According to DD-PBE0 on HSE06 geometries, an Au interstitial (Au(i)) in wurtzite gallium(III) nitride (space group #186) (charge +2, spin 1/2, about Cs symmetry, nucleus: Ga with 4 N at 1.95 to 1.98 Å, 2.75 Å from the atom with the most spin) (remark: the isotropic part lacks core polarization) has a ⁶⁹Ga isotropic hyperfine coupling of -14.3 MHz and an axial hyperfine coupling constant b of ⁶⁹Ga (with A∥ = a + 2b) of 0.61 MHz.